Computed values

crystal  space group  system  method  remark  result
ZnZr₆Sb₂  #189  -  WC  -  density of states within about 0.4 eV of the Fermi energy 0.783 states/eV per atom
V₂PdTe₆  #12  -  r²SCAN+D3(BJ)  -  net spin moment 0.37 μB per atom
Ca₅BaAs₆  #38  -  PBEsol  -  ΔHf -1.05 eV atom⁻¹
CuBeCsS₂  #67  Mg substituting for Be (MgBe), 1 out of 8  PET-OMat-S (machine-learned potential)  -  substitution energy -0.66 eV
AgCuNa₄Cs₂O₄  #65  -  HSE06  -  strong-absorption onset (α = 10 μm⁻¹) 4.173 eV; R(589 nm) 9.460 %; 589 nm refractive index 1.888; k at 589 nm 0.000; 193 nm refractive index 1.815; k at 193 nm 1.075
In₄S₂Se₃Te  -  neutral Se-site vacancy (VSe) (site 2 of 3) in a sheet, supercell size: 20 atoms  HISS+SOC  doubtful  electron affinity (EA) 5.36 eV
Mo₇TaN₈  #8  neutral Mo-site vacancy (VMo) (site 3 of 5), supercell size: 32 atoms, reference: pure elements  PBEsol  -  defect formation enthalpy ΔHf 1.51 eV
HfZr3Ta2N6  Cm  neutral Zr-on-Ta antisite (site 2 of 2), 36-atom cell, from the pure elements  r²SCAN  -  defect formation enthalpy ΔHf -1.36 eV